Simulation summary

GGA-PBE gives the (0001) surface of hexagonal CrSi2 (d_slab = 10.6 Å) (remark: doubtful) a work function of 4.25 eV. Experimentally, CrSi2 (P6222) has a work function of 3.78 eV.